First-principles data

NbGaF₆ (space group P312), -0.8% (0001) biaxial strain by r²SCAN (remark: doubtful: it relaxed to a cell whose proportions differ from the given one's by over 8%) => computed E_g (direct) 3.635 eV
discandium carbide (space group Pnnm) by MS-B86bl => cell volume per atom 17.4 Å³ per atom
MgCdZn4Te6 (space group P3m1) by SevenNet-0 (machine-learned potential) => incompressibility 40 GPa
B2Cl3I3 (space group P-6), at 1 GPa by HSE06+D3 => unit-cell parameter a 6.759 Å, unit-cell parameter c 6.625 Å, volumetric mass density 3.223 g cm⁻³, mean distance to the closest neighbouring atom 1.917 Å, shortest I–X distance (X in the first shell) 2.101 Å, distance from iodine to the furthest atom in its first coordination sphere 2.101 Å
zinc-blende MgSe (space group F-43m), -0.75% biaxial strain in the (110) plane by r²SCAN => strain energy 0.795 meV atom⁻¹, average in-plane normal stress (+ tensile, − compressive) -0.629 GPa
Na₂YAgI₅Br (space group P1) by HSE (remark: without LO-TO splitting) => highest Γ-point phonon frequency 188 cm⁻¹
Mg₂Cd₃S₅ (space group R-3m), +2% (10-10) biaxial strain by r²SCAN => softest optical mode frequency at q = 0 (negative if unstable) 46.42 cm⁻¹, average high-frequency dielectric constant 6.444, directionally averaged long-wavelength refractive index 2.538
calcium selenogallate (space group Cccm) by PET-MAD-S 1.6 (machine-learned potential) => ΔH_f -1.17 eV atom⁻¹